Calculations on Mn substituting for Cu (next to 2 Al, 6 Cu, 2 Ni and 2 Pt) in Pt2Ni2Cu5Al (C2) (1 in 15) with DFT (PBEsol) yield a substitution energy of 0.27 eV. Calculations on a Hf dopant on a Ti site in Be12Ti (I4/mmm) (1 of 4 replaced) with DFT (r2SCAN) yield a lattice constant a of 7.365 Å, a lattice constant c of 4.151 Å, a mean distance from the doped site to its 20 nearest neighbours of 2.708 Å and a change in volume per atom of 1.119 %. With DFT (r2SCAN), we obtain for a neutral Cu interstitial in Mg4CdZnSe6 (P2/m) (48-atom cell) a largest shift of a host atom of 0.505 Å. Calculations on a (100) film of HfO2 (about 7 Å thick) with DFT (PBEsol) yield an ionization potential of 5.84 eV. With LAK, we obtain for a neutral W vacancy (site 2 of 2) in hP16-WB3 (in the boron-rich limit, using a cell of 48 atoms) (remark: doubtful: it includes the strain energy of another functional's geometry) a formation energy of 3.52 eV. With hybrid DFT (HSE06), we obtain for D022 NbAl3 (I4/mmm) a density of states within about 0.2 eV of the Fermi level of 0.086 states/eV per atom. With hybrid DFT (HSE06), we obtain for Ga6AsP4Sb (P1) a density of 4.611 g/cm³, a mean distance to the nearest neighbour of 2.351 Å, a lattice constant a of 6.850 Å, a lattice constant b of 6.852 Å, a lattice constant c of 6.928 Å and a mean distance from P to its 4 nearest neighbours of 2.368 Å. Calculations on the (010) surface of BaSbAs (P21/m) (4.3 Å film) with r2SCAN+SOC (remark: doubtful: it includes the strain energy of another functional's geometry) yield a surface energy of 0.47 J/m². Calculations on a neutral Co vacancy (site 1 of 3) in Fe11Co5 (P4/mmm) (32-atom host supercell) with DFT (PBEsol) yield a density of states within about 0.4 eV of the Fermi level of 0.724 states/eV per atom, a spin polarisation near the Fermi level of -6.41 %, a net spin moment of the cell of 70.69 μB and a largest spin moment on one atom of 2.700 μB. Calculations on BaPbAl4S8 (P422) with DFT (r2SCAN) yield a volume of 24.5 Å³ per atom. Calculations on RbScTe2 (P63/mmc) with hybrid DFT (HSE06) yield a lattice constant a of 4.319 Å, a lattice constant c of 16.91 Å, a density of 4.687 g/cm³, a mean distance to the nearest neighbour of 3.128 Å and a shortest distance between two atoms of 2.962 Å. Calculations on the (1 0 0) surface plane of BeZnGe2As4 (I-42m) (11.1 Å thin film) with DFT (r2SCAN) yield a surface energy of 1.04 J/m². With r2SCAN+D3(BJ), we obtain for a two-dimensional crystal of ZrTi2Sn2S10 (C2/m) (layer number N = 1) an ionization potential of 6.74 eV. With DFT-LDA, we obtain for Nb substituting for Mo in ZrMoZn4 (F-43m) (1 in 4) (remark: doubtful: it includes the strain energy of another functional's geometry) a substitution energy of -0.09 eV. Calculations on a neutral Pt-on-S antisite (site 1 of 4) in a sheet of SnPt3S8 (36-atom cell) with hybrid DFT (HSE06) (remark: doubtful) yield an electron affinity of 4.52 eV. Calculations on the (0 1 0) surface plane of ZrTiNbN3 (C2/c) (9.3 Å thin film) with DFT (r2SCAN) yield a surface energy of 2.53 J/m².